DFT (PBEsol) predicts that ordered KI0.25Cl0.75 (Pm-3m) has a K_0 of 16 GPa.

DFT (PBEsol) gives Ti3Ru4Zn (R-3m) an elastic stiffness c33 of 357.1 GPa, an elastic stiffness c44 of 96.89 GPa, a Poisson's ratio (Voigt–Reuss–Hill average) of 0.315, a longitudinal sound velocity v_l (polycrystalline) of 6.228 km/s, an isotropic aggregate V_S of 3.240 km/s and a Debye characteristic temperature from elastic data of 449.5 K.

r2SCAN meta-GGA predicts that Co substituting for Cu in Cu2CdSnTe4 (I-42m) (1 in 8) (remark: doubtful: the moment doesn't fit the electron count, so bands are partly filled on this k-mesh) has a total spin moment m_s of the cell of 2.37 μ_B and a maximum spin magnetic moment on a single atom of 2.154 μ_B.

DFT (PBEsol) predicts that the (010) surface of K2CdO2 (Pbcn) (d_slab = 12.3 Å) has a valence band maximum below the vacuum level of 3.53 eV.

DFT (PBEsol) gives LaZnSi (F222) a Debye characteristic temperature from elastic data of 372.3 K.

HSE06 hybrid DFT gives the (11-20) surface of Ba2YS3 (P-3m1) (12.5 Å film) a calculated E_g of 0.00 eV.

r2SCAN meta-GGA predicts that AgCdInSe3 (Cm) has an atomic volume of 28.4 Å^3/atom.

r²SCAN+rVV10 gives a Co-for-Pd substitution (CoPd) in HfPdCu (P4/nmm) (site fraction 1/8) a substitution energy of 1.37 eV.

MACE-MPA-0 (machine-learned potential) predicts that ZrTiNi2Ge2 (R3m) has a K_0 of 142 GPa.

GAM gives a neutral Zr monovacancy (VZr) in Zr2IrCo (R-3m) (32-atom supercell, referenced to the pure elements) (remark: doubtful: it includes the strain energy of another functional's geometry) a defect formation energy of 3.92 eV.

MACE-MPA-0 (machine-learned potential) gives Co5Pt6Ni (Immm) an atomic volume of 13.5 Å^3/atom.

r²SCAN+D3(BJ) gives a W-for-Ta substitution (WTa) in HfTa2Nb2C5 (R-3m) (site fraction 1/8) a near-Fermi-level density of states (DOS, window half-width ≈ 0.4 eV) of 0.275 states/eV per atom.

PET-OMAD-S (machine-learned potential) predicts that ordered Nb3Te0.5S0.5 (Pm-3) has a K_0 of 167 GPa.

HSE06 hybrid DFT predicts that a Ni-for-Ir substitution (NiIr) (next to 10 Ir and 2 Ti) in TiIr7 (Fm-3m) (site fraction 1/28) has a near-Fermi-level density of states (DOS, window half-width ≈ 0.4 eV) of 0.509 states/eV per atom.

r2SCAN meta-GGA predicts that the (100) surface of Cs2Te3 (Immm) (d_slab = 4.4 Å) has an average nearest-neighbor distance ⟨d_NN⟩ of 3.175 angstrom, a film thickness (nucleus to nucleus) of 2.591 angstrom and a separation of the closest pair of atoms of 2.763 angstrom.

r2SCAN meta-GGA gives the (110) surface of SbPS4 (C2221) (d_slab = 10.9 Å) (remark: doubtful: the cells may differ in a second way, such as a distortion that only some of them made, so their differences needn't come from the stated change) an electron affinity χ of 4.07 eV.

r2SCAN meta-GGA predicts that the (100) surface of Ti2Nb3Ru5 (C2/m) (d_slab = 6.5 Å) has an average nearest-neighbor distance ⟨d_NN⟩ of 2.549 angstrom, a film thickness (nucleus to nucleus) of 4.995 angstrom and a separation of the closest pair of atoms of 2.490 angstrom.

AM05 predicts that Li2NiCu9 (P-3m1) has a calculated E_g of 0.00 eV.

DFT (PBEsol) predicts that the (101) surface of Ti3Mo2Co (P4/mmm) (d_slab = 11.6 Å) has an electron work function of 3.71 eV.

HSE06 hybrid DFT predicts that a Ge-for-Sb substitution (Ge_{Sb}) in A15 V3Sb (Pm-3n) (site fraction 1/8) has a near-Fermi-level density of states (DOS, window half-width ≈ 0.4 eV) of 0.418 states/eV per atom.

DFT-LDA gives the (11-20) surface of ordered InP0.6As0.4 (R-3m) (d_slab = 7.8 Å) (remark: doubtful) a near-Fermi-level density of states (DOS, window half-width ≈ 0.2 eV) of 0.398 states/eV per atom.

r2SCAN meta-GGA gives a neutral S monovacancy (VS) (site 2 of 3) in a sheet of TaWS3Se (36-atom supercell, referenced to the pure elements) a defect formation energy of 3.06 eV.

BEEF-vdW predicts that the (0001) surface of Cu2Sn3 (P63/mmc) (18.8 Å film) has a near-Fermi-level density of states (DOS, window half-width ≈ 0.2 eV) of 0.388 states/eV per atom.

r2SCAN meta-GGA gives the (11-20) surface of HfTa2NbN4 (P3m1) (d_slab = 4.5 Å) a calculated E_g of 0.00 eV.